First-principles data

Crystal	Symmetry	Method	Volume [Å³/atom]
Ba7Cu8PdSi16O48	Cm	HSE	13.9